Calculated properties

Calculations on the (110) facet of AuCa2Pt (P4/mmm) (9.9 Å film) with MACE-MPA-0 (machine-learned potential) yield an E_surf of 0.60 J/m².

With DFT (r2SCAN), we obtain for a (001) slab of Ag4Se5Sn (about 8 Å thick) a vacuum work function of 4.91 eV.